First-principles data

r2SCAN on r2SCAN+rVV10 geometries predicts that a surface Si atom (bonded to 3 Si, and to Mo of the adsorbate; 0.2 Å below the adsorbate-free surface's top heavy atom; one of 2 alike) beside reacted MoCl5 (split into Cl3Mo (on Si) and 2 × Cl (on Si)) on clean Si(100)-p(2×2) with buckled dimers (coverage 0.85 per nm²) (remark: other products may be lower) has a Q_Bader of Si (ground state) of 0.02 e and a Q_Bader of Si (final state, incl. core-hole charge) of -1.24 e.